Calculated properties

formula  case  functional  remark  result
surface reaction CH₃CH(CH₃)OH(ads) → CH₃CH(CH₃)O(ads) + H(ads) on Cp-covered Ir(111) (1.9 Cp nm⁻²)  surface cell area 1.61 nm²  optB88-vdW//rev-vdW-DF2  the same calculation in rev-vdW-DF2 missed its lab check on clean surfaces' barriers; the layer has a lower arrangement that the search missed  activation energy from the adsorbed reactant 0.60 eV
surface reaction N₂H₄(ads) → 2 NH₂(ads) on Mo(321) with 1.8 preadsorbed acetylacetonate ligands per nm²  1.67 nm² cell, acac: acetylacetonate  r2SCAN+rVV10//rev-vdW-DF2  the same calculation in rev-vdW-DF2 missed its lab check on clean surfaces' barriers; the layer has a lower arrangement that the search missed  activation energy from the adsorbed reactant 0.17 eV; ETS − E(separately adsorbed products) 3.93 eV